the reaction CH3C(N)NC(CH2)CH2O* → CH3C(N)NC(CH2)CHO* + H* on Cu(111)
functional: harmonic transition-state theory on optB88-vdW//rev-vdW-DF2
remark: the same calculation in rev-vdW-DF2 missed its lab check on barriers
log10 of the forward rate constant in s⁻¹ at 200 °C: 4.9
log10 of the forward rate constant in s⁻¹ at 300 °C: 6.4
log10 of the forward rate constant in s⁻¹ at 400 °C: 7.5
log₁₀(k_−1/s⁻¹), reverse step, per site with θ = 1 for each reacting adsorbate, T = 300 °C: 9.4

the reaction SiClI2* → SiI2* + Cl* on Si-terminated NiSi2(111)
functional: harmonic transition-state theory on optB88-vdW//rev-vdW-DF2
remark: the same calculation in rev-vdW-DF2 missed its lab check on barriers; a reactant or product has no intact minimum
log10 of the forward rate constant in s⁻¹ at 200 °C: 5.5
log10 of the forward rate constant in s⁻¹ at 300 °C: 6.8
log10 of the forward rate constant in s⁻¹ at 400 °C: 7.7

reaction Mo(Cp)* + O* → Mo(cyclo[CCHCHCHCH])* + OH* on Mo(110)
functional: harmonic transition-state theory on r2SCAN+rVV10//rev-vdW-DF2
remark: the same calculation in rev-vdW-DF2 missed its lab check on barriers; the barrier may be far too high, as the path may not begin at the reactant's lowest pose
log10 of the forward rate coefficient in s⁻¹ per surface site at 200 °C, for unit coverages of the reactants: -3.0
log10 of the forward rate coefficient in s⁻¹ per surface site at 300 °C, for unit coverages of the reactants: -0.2
log10 of the forward rate coefficient in s⁻¹ per surface site at 400 °C, for unit coverages of the reactants: 1.8
log₁₀(k_−1/s⁻¹), reverse step, per site with θ = 1 for each reacting adsorbate, T = 300 °C: 6.8

SiI₃CH₃* → CH₃* + SiI₃* on Si-terminated C54-TiSi₂(111)
functional: harmonic transition-state theory on optB88-vdW//rev-vdW-DF2
remark: the same calculation in rev-vdW-DF2 missed its lab check on barriers; only an estimate, as no saddle converged
log10 of the forward rate constant in s⁻¹ at 200 °C: 0.6
log10 of the forward rate constant in s⁻¹ at 300 °C: 2.9
log10 of the forward rate constant in s⁻¹ at 400 °C: 4.5
log₁₀(k_−1/s⁻¹), reverse step, per site with θ = 1 for each reacting adsorbate, T = 300 °C: -1.0
base-10 logarithm of the reactive sticking coefficient at 300 °C: -8.1

formation of 2 O* from surface-bound O₂ on the (111) facet of Ir with PF₃ already adsorbed at an areal density of 2.9 nm⁻², simulation cell of 1.03 nm² in the surface plane
functional: harmonic transition-state theory on RPBE//rev-vdW-DF2
log10 of the forward rate constant in s⁻¹ at 200 °C: 11.6
log10 of the forward rate constant in s⁻¹ at 300 °C: 11.9
log10 of the forward rate constant in s⁻¹ at 400 °C: 12.1
log₁₀(k_−1/s⁻¹), reverse step, per site with θ = 1 for each reacting adsorbate, T = 300 °C: -5.5

CH₃CHCHCH₂* → CH₂CHCHCH₂* + H* on Rh(211)
functional: harmonic transition-state theory on rev-vdW-DF2
remark: this method missed its lab check on barriers
log10 of the forward rate constant in s⁻¹ at 200 °C: 11.1
log10 of the forward rate constant in s⁻¹ at 300 °C: 11.3
log10 of the forward rate constant in s⁻¹ at 400 °C: 11.5
log₁₀(k_−1/s⁻¹), reverse step, per site with θ = 1 for each reacting adsorbate, T = 300 °C: 7.4

the reaction RuO(C2H5)F3* → RuOF3* + C2H5* on Ru(0001)
functional: harmonic transition-state theory on rev-vdW-DF2
remark: this method missed its lab check on barriers; further bonds break past the saddle
log10 of the forward rate constant in s⁻¹ at 200 °C: 7.2
log10 of the forward rate constant in s⁻¹ at 300 °C: 8.3
log10 of the forward rate constant in s⁻¹ at 400 °C: 9.0
log₁₀(k_−1/s⁻¹), reverse step, per site with θ = 1 for each reacting adsorbate, T = 300 °C: 6.4

the reaction Ta(NH2)Cp(CO)* → TaCp(CO)* + NH2* on N-terminated ε-TaN(10-11)
functional: harmonic transition-state theory on r2SCAN+rVV10//rev-vdW-DF2
remark: the same calculation in rev-vdW-DF2 missed its lab check on barriers
log10 of the forward rate constant in s⁻¹ at 200 °C: 5.1
log10 of the forward rate constant in s⁻¹ at 300 °C: 6.6
log10 of the forward rate constant in s⁻¹ at 400 °C: 7.6
log₁₀(k_−1/s⁻¹), reverse step, per site with θ = 1 for each reacting adsorbate, T = 300 °C: 0.3

elementary step Al(N(CH₃)₂)2(Me-amd)* → Al(N(CH₃)₂)(Me-amd)* + N(CH₃)₂* over RhAl(110) with mixed Al/Rh termination, Me-amd: N,N'-dimethylacetamidinate
functional: harmonic transition-state theory on RPBE//rev-vdW-DF2
remark: the barrier may be far too high, as the path may not begin at the reactant's lowest pose
log10 of the forward rate constant in s⁻¹ at 200 °C: 4.8
log10 of the forward rate constant in s⁻¹ at 300 °C: 6.4
log10 of the forward rate constant in s⁻¹ at 400 °C: 7.6
log₁₀(k_−1/s⁻¹), reverse step, per site with θ = 1 for each reacting adsorbate, T = 300 °C: -2.1
base-10 logarithm of the reactive sticking coefficient at 300 °C: -16.3

the reaction CH3OH* → CH3* + OH* on Si-terminated CoSi2(111)
functional: harmonic transition-state theory on r2SCAN+rVV10//rev-vdW-DF2
remark: the same calculation in rev-vdW-DF2 missed its lab check on barriers
log10 of the forward rate constant in s⁻¹ at 200 °C: 4.2
log10 of the forward rate constant in s⁻¹ at 300 °C: 5.9
log10 of the forward rate constant in s⁻¹ at 400 °C: 7.2
log₁₀(k_−1/s⁻¹), reverse step, per site with θ = 1 for each reacting adsorbate, T = 300 °C: -7.3
base-10 logarithm of the reactive sticking coefficient at 300 °C: -4.5

formation of Ti* and cyclo[CCHCHCHCH]* from Ti(cyclo[CCHCHCHCH])* on the Al₃Ti(110) surface terminated by Al atoms
functional: harmonic transition-state theory on optB88-vdW//rev-vdW-DF2
remark: the same calculation in rev-vdW-DF2 missed its lab check on barriers
log10 of the forward rate constant in s⁻¹ at 200 °C: -7.1
log10 of the forward rate constant in s⁻¹ at 300 °C: -3.5
log10 of the forward rate constant in s⁻¹ at 400 °C: -0.9
log₁₀(k_−1/s⁻¹), reverse step, per site with θ = 1 for each reacting adsorbate, T = 300 °C: 11.4

reaction Al(CH3CH(CH2)CH3)2(Cp)* → Al(CH3CH(CH2)CH3)(Cp)* + CH3CH(CH2)CH3* on Al-terminated γ-TiAl(110)
functional: harmonic transition-state theory on r2SCAN+rVV10//rev-vdW-DF2
remark: the same calculation in rev-vdW-DF2 missed its lab check on barriers; the saddle has no imaginary mode on a rigid slab; the slab's lower magnetic state isn't used
log10 of the forward rate constant in s⁻¹ at 200 °C: 12.4
log10 of the forward rate constant in s⁻¹ at 300 °C: 12.4
log10 of the forward rate constant in s⁻¹ at 400 °C: 12.4
log₁₀(k_−1/s⁻¹), reverse step, per site with θ = 1 for each reacting adsorbate, T = 300 °C: 6.5
base-10 logarithm of the reactive sticking coefficient at 300 °C: -0.1

bond scission in adsorbed CH₂CHCHCCH₂ yielding CH₂CCHCCH₂* + H* on the Ni/Si termination of NiSi(010) (Miller indices for b < a < c)
functional: harmonic transition-state theory on optB88-vdW//rev-vdW-DF2
remark: the same calculation in rev-vdW-DF2 missed its lab check on barriers; only an estimate, as no saddle converged
log10 of the forward rate constant in s⁻¹ at 200 °C: 2.6
log10 of the forward rate constant in s⁻¹ at 300 °C: 4.4
log10 of the forward rate constant in s⁻¹ at 400 °C: 5.7
log₁₀(k_−1/s⁻¹), reverse step, per site with θ = 1 for each reacting adsorbate, T = 300 °C: 4.0
base-10 logarithm of the reactive sticking coefficient at 300 °C: 0.0

elementary step CH₃C(CH₂)NCHC* → CH₂C(CH₂)NCHC* + H* on the Ni-terminated (100) surface of δ-Ni₂Si (axes b < a < c)
functional: harmonic transition-state theory on optB88-vdW//rev-vdW-DF2
remark: the same calculation in rev-vdW-DF2 missed its lab check on barriers; the surface itself rearranges
log10 of the forward rate constant in s⁻¹ at 200 °C: 3.7
log10 of the forward rate constant in s⁻¹ at 300 °C: 5.3
log10 of the forward rate constant in s⁻¹ at 400 °C: 6.4
log₁₀(k_−1/s⁻¹), reverse step, per site with θ = 1 for each reacting adsorbate, T = 300 °C: 8.0

dissociation of adsorbed RuH₂(PF₃)₃ into adsorbed RuH₂(PF₃)₂ and adsorbed PF₃ on the Ru/Si-terminated (110) surface of CsCl-type RuSi
functional: harmonic transition-state theory on r2SCAN+rVV10//rev-vdW-DF2
remark: the same calculation in rev-vdW-DF2 missed its lab check on barriers
log10 of the forward rate constant in s⁻¹ at 200 °C: 5.0
log10 of the forward rate constant in s⁻¹ at 300 °C: 6.2
log10 of the forward rate constant in s⁻¹ at 400 °C: 7.1
log₁₀(k_−1/s⁻¹), reverse step, per site with θ = 1 for each reacting adsorbate, T = 300 °C: 0.2

CH₂CHCH* + O* → CHCHCH* + OH* on Co(0001)
functional: harmonic transition-state theory on r2SCAN+rVV10//rev-vdW-DF2
remark: the same calculation in rev-vdW-DF2 missed its lab check on barriers
log10 of the forward rate coefficient in s⁻¹ per surface site at 200 °C, for unit coverages of the reactants: 2.4
log10 of the forward rate coefficient in s⁻¹ per surface site at 300 °C, for unit coverages of the reactants: 4.3
log10 of the forward rate coefficient in s⁻¹ per surface site at 400 °C, for unit coverages of the reactants: 5.6
log₁₀(k_−1/s⁻¹), reverse step, per site with θ = 1 for each reacting adsorbate, T = 300 °C: 5.3